Simulation summary

compound, system, theory, remark, result
interstitial O near the interface of a-SiO₂ on a-InGaZnO₄ (interface model 2), "1.1 Å from interface 2 in a-SiO₂, coordinated by 1 In and 1 O in the +1 charge state and by 3 In in the -2 charge state", HSE06, one site in one model; a metastable level; the glass itself may hold the carrier; includes a wider rearrangement of the stack; the defect moves or rebonds away from this site; not converged with the cell's size; this method missed its lab check, 0/-1 trap level above the valence band edge of amorphous InGaZnO₄ 2.37 eV; depth of the (0/-1) defect level below the conduction band edge of amorphous InGaZnO₄ 0.25 eV; 0/-1 trap level above the valence band edge of amorphous SiO₂ 3.11 eV; depth of the (0/-1) defect level below the conduction band edge of amorphous SiO₂ 4.37 eV; -1/-2 trap level above the valence band edge of amorphous InGaZnO₄ 0.96 eV; depth of the (-1/-2) defect level below the conduction band edge of amorphous InGaZnO₄ 1.66 eV
vacant O site near the boundary between non-crystalline Al₂O₃ and non-crystalline InGaZnO₄, 2.5 Å from interface 2 on the amorphous InGaZnO₄ side, r2SCAN, one site in one model; one charge is only metastable; the glass itself may hold the carrier; the defect moves or rebonds away from this site; a lower state of another sort isn't counted; a lower structure may be missing; the same calculation in HSE06 missed its lab check, +2/0 trap level above the valence band edge of amorphous InGaZnO₄ 2.04 eV